Calculated properties

cubic Si in #227, recoil event initiated on the silicon sublattice, bonded to 4 Si, 144-atom cell at 0 K, kicked about 3° off [211], 22° from pointing at a bonded neighbour, on a line that passes 0.9 Å from the Si atom 2.2 Å ahead, one trajectory after a recoil of 15.7 eV
functional: PBEsol on r²SCAN geometries
remark: not checked against measurements
trajectory's peak potential energy above that of the defect-free crystal: 11.70 eV

Si3N4, recoiling N atom, β-Si3N4 structure, on a threefold axis, bonded to 3 Si, 182-atom cell at 0 K, kicked about 3° off [0001], 87° from pointing at a bonded neighbour, on a line that passes 0.1 Å from the N atom 2.9 Å ahead, one trajectory after a recoil of 17.2 eV
functional: PBEsol on r²SCAN geometries
remark: not checked against measurements
trajectory's peak potential energy above that of the defect-free crystal: 13.72 eV